optB88-vdW gives Cd3Hg3Se2S4 in Cm, no. 8 (remark: doubtful: it includes the strain energy of another functional's geometry) an E_f of -0.4 eV/atom.
PET-MAD-S 1.6 (machine-learned potential) predicts that Y3Sc3RhSi2 in P-62m, no. 189 has an E_f of -0.7 eV/atom.